Simulation summary

crystal	symmetry	system	theory	result	measured
LaNaS$_2$	P6$_3$/mmc, No. 194	-	DFT-r2SCAN	optical dielectric constant calculated with r2SCAN 4.73	-
Cl$_2$Fe	C2/m, No. 12	-	r2SCAN+U+rVV10	calculated density 3.25 g/cm^3; ΔE vs. competing phases -260 meV atom⁻¹	Cl2Fe (CdCl2 type, R-3m): density 3.16 g/cm³ (artificial material)
GeO$_4$Pb	I4$_1$/a, No. 88	-	DFT-r2SCAN	net magnetic moment μ 0.0 μB/atom	-
Si3O5F2	Ama2	-	DFT-r2SCAN	theoretical E$_g$ (direct) 7.02 eV	-
CaAl2Se4	Cccm	-	DFT-r2SCAN	electron–phonon contribution to dE_g/dT near 300 K (r2SCAN phonons, no thermal expansion) -0.767 meV/K	-
Be$_2$F$_2$O	P$\bar{6}$m2, No. 187	-	DFT-r2SCAN	ΔH$_f$ -3.2 eV/atom	-
half-Heusler NiSnZr	-	-	DFT-PBE	calculated density 7.67 g/cm^3; ΔE vs. competing phases -176 meV atom⁻¹; cohesive energy E$_c$ 5.40 eV/atom	density 7.81 g/cm³ (MgAgAs type, X-ray density, X-ray powder diffraction)
BrNO	Cm, No. 8	-	HSE06+D3	theoretical E$_g$ (direct) 2.65 eV; calculated density 2.94 g/cm^3; ΔE vs. competing phases 242 meV atom⁻¹	-
KCu3As2	R-3m	-	HSE06+D3	net magnetic moment μ 0.0 μB/atom	-
O$_6$Si$_2$V	C2/m, No. 12	-	r2SCAN+rVV10	volume 12 Å³ per atom	-
Zr6Ni2Sn	Immm	-	DFT-r2SCAN	volume 20 Å³ per atom	-
TlCu2NbS4	Ama2	gap: HSE06, wavelength: 470, thickness: 500	r2SCAN+rVV10	theoretical Kane energy at the minimum direct band gap 0.00 eV	-